HSE gives the (1 1 1) Mg₂Rh₆C surface in Fm-3m (9.0 Å thick film) a work function of 4.6 eV.

HISS gives the (1 1 0) Fe₃CoNi surface in P4mm (6.9 Å thick film) a work function of 4.0 eV.